Calculations on NbW$_3$Co$_2$Ni$_2$Ge$_4$ (Pm) with r2SCAN+rVV10 yield a mean atomic volume of 13.4 Å³ per atom.
Calculations on the (001) surface of PbF$_3$ (Fm$\bar{3}$m) (18.0 Å thin film) with LDA yield an E$_{vac}$ − E$_{CBM}$ of 6.45 eV.
With r2SCAN, we obtain for Y2CSe (P63/mmc) a computed largest gap near E$_F$ of 0.217 eV and a computed gap between the highest occupied and lowest unoccupied levels of 0.217 eV.
Calculations on the (001) surface of Hf2CuSi4 (Cmcm) (7.3 Å film) with BEEF-vdW yield an E$_{vac}$ − E$_F$ of 4.51 eV.
With LDA, we obtain for Ir substituting for Co (site 2 of 8) in Co4Pd3 (P3m1) (12.5% Ir) a mean density of states in a window of roughly ±0.4 eV centred on E$_F$ of 1.219 states/eV per atom, a spin polarization near the Fermi level of -52.04 %, a total magnetization of the cell of 14.85 μB and a maximum atom-resolved spin moment of 1.934 μB.
With r2SCAN, we obtain for the (010) surface of KTlCu$_2$Cl$_4$ (I222) (14.7 Å thin film) an ionization potential of 5.93 eV.
Calculations on an In dopant on a Cd site (In$_{\mathrm{Cd}}$) (site 2 of 4) in Cd$_4$GeSe$_6$ (Cc) (substitution level 1/16) with r2SCAN-L (remark: doubtful: it includes the strain energy of another functional's geometry) yield a substitution energy of 0.68 eV.
Calculations on the (001) surface of Cu$_8$Sn (I4/mmm) (5.6 Å thin film) with r2SCAN yield an average nearest-neighbor distance of 2.499 Å, a distance between the top and bottom atomic planes of the slab of 4.148 Å and a shortest interatomic distance of 2.470 Å.